Computed values

According to HSE06 on r2SCAN geometries, interstitial H (charge 0; as H on metal; nearest metals Zn at 1.7 Å, In at 2.1 Å, Ga at 2.7 Å, Zn at 2.8 Å and Ga at 3.0 Å) in amorphous InGaZnO4 cooled from the melt at 270 K/ps (remark: not checked against measurements; a learned potential made the glass; the structure isn't a minimum in HSE06; this form is never the stable one in HSE06) has a standard deviation of the whole ESR pattern from In, Ga and H hyperfine splittings of 34.5 mT, a standard deviation of the whole ESR pattern from In, Ga and H hyperfine splittings (without the nucleus that adds most) of 15.6 mT and a participation ratio of the spin (as a share of a cell of about 170 atoms) of 0.038.